Li3NbO4 (space group P2/c), electrons / r2SCAN + SOC / Seebeck coefficient at 900 K and a carrier concentration of 1e+18 cm⁻³ -809 uV/K / Seebeck coefficient at 900 K and a carrier concentration of 1e+19 cm⁻³ -611 uV/K / Seebeck coefficient at 900 K and a carrier concentration of 1e+20 cm⁻³ -413 uV/K / Seebeck coefficient at 900 K and a carrier concentration of 1e+21 cm⁻³ -221 uV/K
SrYAgSe₃ (space group Cmcm), electrons in the conduction band / r2SCAN + SOC / Seebeck coefficient at 900 K and a carrier concentration of 1e+18 cm⁻³ -627 uV/K / Seebeck coefficient at 900 K and a carrier concentration of 1e+19 cm⁻³ -429 uV/K / Seebeck coefficient at 900 K and a carrier concentration of 1e+20 cm⁻³ -239 uV/K / Seebeck coefficient at 900 K and a carrier concentration of 1e+21 cm⁻³ -87 uV/K